Calculated properties

MS2 run on HgZrNSb (space group P3m1, no. 156), constrained to the HgTiNSb lattice finished: average band velocity magnitude at EF = 3.203 10⁵ m/s
DFT (PBE) run on simple cubic elemental antimony, at p = 6 GPa finished: average band velocity magnitude at EF = 16.50 10⁵ m/s
DFT (PBE) run on Ca3Pb (space group Pm-3m), +0.8% uniaxial strain along [001] finished: average band velocity magnitude at EF = 2.405 10⁵ m/s, E_strained − E_unstrained = 0.285 meV/atom, uniaxial stress (+ tensile, − compressive) = 0.334 GPa
DFT (PBEsol) run on FePt₂Au (space group P4/mmm, no. 123), constrained to the FePt₂Ni lattice finished: average band velocity magnitude at EF = 3.365 10⁵ m/s, electron spin polarization in an energy window around EF = -59.76 %, largest single-site spin moment (m_max) = 2.960 μB
PW91+SOC run on WC-type vanadium(III) nitride finished: average band velocity magnitude at EF = 2.461 10⁵ m/s
r²SCAN+rVV10 run on TaN (space group P63/mmc) (remark: doubtful) finished: average band velocity magnitude at EF = 5.047 10⁵ m/s
DFT (PBEsol) run on awaruite (FeNi₃), +0.5% uniaxial strain parallel to [001] (remark: doubtful) finished: average band velocity magnitude at EF = 3.276 10⁵ m/s
DFT (PBE) run on AgCuSn (space group P3m1) (remark: doubtful) finished: average band velocity magnitude at EF = 9.669 10⁵ m/s